DFT results

adsorbate-free Ge(100) with buckled Ge-Ge dimers in a p(2×2) arrangement, surface Ge atom (bonded to 3 Ge, and to O of the adsorbate; 0.4 Å below the adsorbate-free surface's top heavy atom) beside the adsorbed product of the step H2O → OH* + H* (H2O dissociates at a bond to H), coverage 0.78 × 10¹⁴ cm⁻² | r2SCAN ΔSCF on r2SCAN+rVV10 geometries (remark: a 3p hole stands in for the 3d one; the product may have lower forms) | binding energy Eb of the germanium 3d5/2 level with respect to the vacuum level of the surface without adsorbates (calibrated to one measured line): 34.38 eV | Ge 3d5/2 core-level shift with respect to the substrate line: 0.58 eV | initial-state contribution to the substrate-referenced germanium 3d5/2 binding-energy shift: 0.31 eV | ΔBE_final(Ge 3d5/2) vs. substrate peak: 0.27 eV